Computed values

DFT (LDA) gives selenium-site chlorine (ClSe) in MoSeTe in No. 187 (1/8 substitution) (remark: doubtful: it includes the strain energy of another functional's geometry) a substitution energy of 0.4 eV.
DFT (r2SCAN) predicts that the (100) face of GaNi₂As in No. 31 (10.4 Å thick layer) has an electron work function of 4.8 eV.
DFT (r2SCAN) gives a neutral native gallium interstitial (Gaᵢ) in Al₂Ga₄P₅N in No. 5 (36 atoms per supercell, pure elements as reference) an E_f of 3.6 eV.
DFT (PBE) gives a neutral native boron interstitial (Bᵢ) in omega-WB₂ (48-atom cell, B-rich growth conditions) (remark: doubtful: it includes the strain energy of another functional's geometry) an E_f of 3.3 eV.